Formula  Space group  Theory  Minimum optical phonon frequency ω_min at the Γ point (imaginary modes negative) [cm^-1]
Ti2PtCuAl4  Amm2  PET-MAD-S 1.6 (machine-learned potential)  108.1
TaAlW6  P4/mmm, No. 123  MACE-MPA-0 (machine-learned potential)  106.2